DFT results

With PBEsol, we obtain for Si: the Si(001) surface with 1 B, 2 P and 1 H added, structure 033cca an energy relative to the initial configuration of -0.27 eV.